Computed values

compound; symmetry; case; method; remark; result
TaMoCN; P3m1; (11-20) surface, 4.4 Å film; DFT-PBE; -; density of states within about 0.2 eV of the Fermi level 0.421 states/eV per atom
wurtzite AlP; #186; -; r²SCAN+D3(BJ)-ATM; -; elastic constant C44 40.88 GPa
Fe2As; P4/nmm; (001) surface, 11.6 Å film; revPBE; -; work function 3.7 eV
In5P3As2; #119; -; PET-OMat-S (machine-learned potential); -; lowest optical phonon at the zone centre (negative if imaginary) 46.34 cm⁻¹
Al4PAs2Sb; #111; Se_P, 1 out of 8; DFT-r2SCAN; -; substitution energy 0.5 eV
PtSi; -; (010) thin film, thickness t ≈ 7 Å; DFT-PBEsol; -; work function 5.0 eV
Ge3Si3N8; #174; -; AM05; -; "calculated widest gap near the Fermi level 3.302 eV; calculated gap between filled and empty levels 3.302 eV"
sillimanite (Al2SiO5); -; In_Al (4-fold site), 1 out of 8; DFT-PBEsol; -; "lattice constant a 7.703 Å; lattice constant b 5.855 Å; lattice constant c 7.620 Å; mean distance from the doped site to its 4 nearest neighbours 1.993 Å; change in volume per atom 2.612 %"
Ni2PtCo2; #160; (11-20) slab, film 6.4 angstroms in thickness; DFT-PBE; doubtful: it includes the strain energy of another functional's geometry; surface energy 2.4 J/m2
Al4PdNiO8; #216; -; DFT-PBEsol; -; volume 10 Å³/atom
Al2AsSb; #160; (11-20) slab, film 4.2 angstroms in thickness; DFT-PBE; -; ionization energy 5.4 eV
SnGeSi4O12; #21; -; PBE0; -; calculated band gap 6.3 eV